formula & symmetry & case & method & remark & surface energy γ [J/m2] \\
\hline
CaMgSnS4(0 1 0) & Pnma, no. 62 & - & r2SCAN+rVV10 & - & 0.73 \\
α-dicobalt silicide(0 0 1) & - & - & r2SCAN & - & 2.21 \\
MnPd2 & Pnma & (001) surface & r2SCAN & - & 1.75 \\
cadmium oxyorthosilicate(0 0 1) & P4/nmm, no. 129 & - & r2SCAN & - & 1.19 \\
Ag2SiS3(1 1 0) & Cc, no. 9 & - & r2SCAN+rVV10 & - & 0.46 \\
VTc2Ge(2 1 1) & Fm-3m, no. 225 & - & r2SCAN+rVV10 & - & 3.02 \\
Ni2Pt7Zn7Ga2 & Cmmm & (010) surface, no spin & r2SCAN & - & 1.62 \\
NdBeSiBN4 & P31c & (10-11) surface & r2SCAN & may be polar & 1.91 \\
Ta4GeC3(10-11) & P6_3/mmc, no. 194 & - & PBEsol & - & 2.35 \\
Sc4RuBr6(1 2 0) & Pbam, no. 55 & - & r2SCAN+rVV10 & may be polar & 0.22 \\
NiSnP2S6(01-15) & R3, no. 146 & - & r2SCAN+rVV10 & - & 0.20 \\
LiBaAl3N4(1 0 0) & Cm, no. 8 & - & r2SCAN+rVV10 & may be polar & 1.21 \\
Hf2W3Ru(11-20) & R-3m, no. 166 & - & r2SCAN & - & 3.06 \\
LaHfN2 & R-3m & (10-17) surface & r2SCAN & - & 1.34 \\
LiLa3SnTe3 & P21/m & (001) surface & r2SCAN+rVV10 & - & 0.28 \\
ordered In0.0625Ga0.9375As(01-13) & P3m1, no. 156 & - & r2SCAN & - & 0.76 \\
MgPtSi(1 0 0) & Pnma, no. 62 & - & r2SCAN & - & 1.10 \\
Ho2ScHfB8(11-28) & P6/mmm, no. 191 & - & PBEsol & - & 2.75 \\
Cs2NaCaH5(2 1 3) & I4mm, no. 107 & - & r2SCAN+rVV10 & - & 0.29 \\
TiIrGe(1 1 2) & Pnma, no. 62 & - & r2SCAN & - & 1.67 \\
Mg6Zn7InTe7Se7 & R3 & (02-21) surface & r2SCAN & may be polar & 0.51 \\
IrPt6Ge(1 1 0) & Fm-3m, no. 225 & - & r2SCAN & - & 1.69 \\
ScTiPd2Sn2(0 0 1) & P-4m2, no. 115 & - & LDA & - & 1.62 \\
ordered CuI0.5Br1.5(0 1 1) & Imm2, no. 44 & - & r2SCAN & - & 0.05 \\